Calculated properties

We ran r2SCANh on cubic Ga24In7BN32 (P-43m, no. 215) and found that its density is 6.39 g/cm³ and its energy above competing phases is 86 meV/atom.
We ran r2SCAN+rVV10 on Zr3Ge2 (P4/mbm) and found that its density is 7.20 g/cm³, its energy above competing phases is -5 meV/atom, its cohesive energy is 6.13 eV/atom and its states at Fermi level is 0.76 per eV per atom.
When Sc2GeTe4 (Fd-3m) is calculated with a fit to the RPA's screening (on r2SCAN's bands), the inverse range of the screening is 1.14 Å⁻¹.
When hexagonal Ba3Ti3O12B2 (P-62m, no. 189) is calculated with HSE06, the formation energy is -3.07 eV/atom.
We ran r2SCAN on the (100) face of orthorhombic Zn2AuZr (Cmcm, no. 63) and found that its surface energy is 1.51 J/m2.
When hexagonal AuCeSb (P63/mmc, no. 194) is calculated with r2SCAN, the density is 9.59 g/cm³, the energy above competing phases is -15 meV/atom, the cohesive energy is 4.35 eV/atom and the states at Fermi level is 0.05 per eV per atom.
When cubic Al20V2Er (Fd-3m, no. 227) is calculated with r2SCAN, from the Fermi surface, the mean plasma frequency is 2.70 eV.
When monoclinic HgNa2SiTe4 (C2, no. 5) (spin-unpolarized) is calculated with r2SCAN+rVV10, the density is 5.08 g/cm³ and the cohesive energy is 2.72 eV/atom.